DFT results

Compound & Symmetry & System & expt. & Functional & Result \\
\hline
phenacite-type lithium zinc vanadate & - & - & - & HSE & theoretical bandgap energy 5.08 eV \\
NaAg$_{2}$ & Fd-3m, #227 & - & - & r²SCAN & net magnetization 0.00 μB per atom \\
LuBiO$_{4}$ & P4/nbm, #125 & - & - & HSE & theoretical E$_{g}$^dir 2.18 eV \\
potassium formate & Cmcm, #63 & - & - & r²SCAN & theoretical bandgap energy 4.79 eV \\
ordered Pb$_{3}$I$_{3.5}$Br$_{3.5}$ & C2/m, #12 & - & - & r2SCAN+rVV10 & volume per atom 35.7 Å^3/atom \\
CaOsSi$_{3}$ (101) & I4mm, #107 & - & - & r²SCAN & surface energy γ 1.25 J/m² \\
single-layer MoS$_{2}$ after addition of 2 O and 2 H and removal of 2 S (structure 127107) & - & - & - & r²SCAN & energy change from the start -3.55 eV \\
LaNi$_{2}$Sn$_{2}$ (100) & P4/nmm, #129 & - & - & r²SCAN & E$_{ad}$ (intact CH$_{4}$, r2SCAN) -0.20 eV \\
calcium azide & Fddd, #70 & - & - & HSE & theoretical bandgap energy 4.76 eV \\
Si4O7(O2) & P1 & no spin & - & r²SCAN & ΔH$_{f}$ -2.66 eV per atom \\
doped AlSb layer (d = 1.5 µm, N = 1·10¹⁵ cm⁻³) & - & - & - & PBE phonon scattering with HSE06-matched bands in an energy-diffusion equation & electron drift velocity at the onset of breakdown 0.551 10⁷ cm/s \\
magnesium chloride & I-42d, #122 & - & MgCl2 (R-3m): formation enthalpy -644 kJ/mol, or -2.22 eV/atom (298 K) & r²SCAN & ΔH$_{f}$ -2.06 eV per atom \\